Formula & Symmetry & Theory & Remark & ΔE$_{f}$ [eV atom⁻¹] \\
\hline
Ni$_{4}$AgCuSb$_{2}$ & Pm & AM05 & doubtful: it includes the strain energy of another functional's geometry & -0.1 \\